{"compound": "FeCoAl2", "space_group": "P4/mmm", "method": "r²SCAN", "remark": "doubtful: it relaxed to a cell whose proportions differ from the given one's by over 8%; without LO-TO splitting", "highest optical phonon frequency at Γ [cm⁻¹]": 359}
{"compound": "RbPbRhF6", "space_group": "F-43m", "method": "PET-MAD-S 1.6 (machine-learned potential)", "remark": "without LO-TO splitting", "highest optical phonon frequency at Γ [cm⁻¹]": 536}
{"compound": "C8H18N2O4", "space_group": "C2/m", "system": "under an applied pressure of 3 GPa", "method": "PET-OMat-S+D3(BJ) (machine-learned potential)", "remark": "without LO-TO splitting", "highest optical phonon frequency at Γ [cm⁻¹]": 3101}
{"compound": "Al2PAs", "space_group": "P-4m2", "method": "r²SCAN", "remark": "without LO-TO splitting", "highest optical phonon frequency at Γ [cm⁻¹]": 449}
{"compound": "Sb2AsTe", "space_group": "R-3m", "method": "PBEsol", "remark": "without LO-TO splitting", "highest optical phonon frequency at Γ [cm⁻¹]": 141}
{"compound": "ScSeF", "space_group": "C2/m", "method": "SevenNet-0+D3(BJ) (machine-learned potential)", "remark": "without LO-TO splitting", "highest optical phonon frequency at Γ [cm⁻¹]": 300}
{"compound": "WMoAuAl5", "space_group": "Pmm2", "method": "PET-MAD-S 1.6 (machine-learned potential)", "remark": "without LO-TO splitting", "highest optical phonon frequency at Γ [cm⁻¹]": 407}
{"compound": "LaMn2Sn2", "space_group": "I4/mmm", "method": "MACE-MPA-0 (machine-learned potential)", "remark": "not the ground state; without LO-TO splitting", "highest optical phonon frequency at Γ [cm⁻¹]": 184}
{"compound": "Ir5NiSe8", "space_group": "F-43m", "method": "MACE-MPA-0 (machine-learned potential)", "remark": "without LO-TO splitting", "highest optical phonon frequency at Γ [cm⁻¹]": 247}
{"compound": "C2H2Cl4", "space_group": "P21/c", "system": "under an applied pressure of 0.5 GPa", "method": "rVV10", "remark": "without LO-TO splitting", "highest optical phonon frequency at Γ [cm⁻¹]": 3030}
{"compound": "Nb3Co3Pt2", "space_group": "Pmm2", "method": "MACE-MPA-0 (machine-learned potential)", "remark": "without LO-TO splitting", "highest optical phonon frequency at Γ [cm⁻¹]": 286}
{"compound": "Rh10TiGe5", "space_group": "Pm", "method": "PET-OMAD-S (machine-learned potential)", "remark": "without LO-TO splitting", "highest optical phonon frequency at Γ [cm⁻¹]": 276}
{"compound": "Np", "space_group": "P4/nmm", "method": "SevenNet-l3i5 (machine-learned potential)", "remark": "without LO-TO splitting", "highest optical phonon frequency at Γ [cm⁻¹]": 134}
{"compound": "FrCrS2", "space_group": "R-3m", "method": "PBEsol", "remark": "without LO-TO splitting", "highest optical phonon frequency at Γ [cm⁻¹]": 301}
{"compound": "Hf3GaC", "space_group": "Cmcm", "method": "PBEsol", "remark": "without LO-TO splitting", "highest optical phonon frequency at Γ [cm⁻¹]": 604}
{"compound": "C18H10Te4", "space_group": "P-1", "system": "under an applied pressure of 3 GPa", "method": "r²SCAN+D3(BJ)", "remark": "without LO-TO splitting", "highest optical phonon frequency at Γ [cm⁻¹]": 3261}